When the yttrium–silicon complex (Y_Al–Si_Al) in corundum (alumina) (charge 0, spin 1/2, about C3 symmetry, nucleus: Al with 6 O at 1.77 to 2.11 Å, 2.91 Å from the atom with the most spin, mean of 3 alike) is calculated with PBEsol on HSE06 geometries (remark: this charge is never the stable one; the isotropic part lacks core polarization), the isotropic ²⁷Al HFCC is -3.69 MHz and the ²⁷Al dipolar hyperfine coupling b (A∥ = a_iso + 2b) is 0.53 MHz. When gold at the aluminum position (Au_Al) in w-aluminum nitride (charge 0, spin 1, about C1 symmetry, nucleus: Al with 4 N at 1.86 to 1.89 Å, 3.25 Å from the atom with the most spin) is calculated with PBEsol on HSE06 geometries (remark: the isotropic part lacks core polarization), the isotropic ²⁷Al HFCC is -6.00 MHz and the ²⁷Al dipolar hyperfine coupling b (A∥ = a_iso + 2b) is 0.27 MHz.